Computed values

a single N adatom on Ni(100) | RPBE | shortest distance to an Ni atom at the transition state of the lowest-barrier hop 1.70 angstrom | saddle-point height over the outermost atom of the clean surface, lowest-energy hopping path 1.26 angstrom | q_Bader(TS), lowest-barrier hop -0.71 e | adatom spin moment magnitude (Hirshfeld) at the lowest-barrier hopping saddle point 0.02 μB